First-principles data

crystal; system; theory; H-S distance of the bond formed in the reaction, in the product geometry [Å]
clean TiN (100) facet; "reaction C4H9S* → C4H8 + SH* at a full inhibitor layer of butanethiol (bound by BuSH → C4H9S* + ½ H2; 5.6 per nm²), slab cell with a surface area of 1.78 nm²"; r2SCAN+rVV10; 1.36